Calculated properties

Crystal & Symmetry & Theory & Remark & Reciprocal of the direction-averaged inverse hole effective mass [m_e] \\
\hline
Y2SiGeO7 & P43 & DFT-PBEsol & doubtful & 6.242 \\
Nb1 O4 Y1 & No. 13 & BEEF-vdW & - & 1.828 \\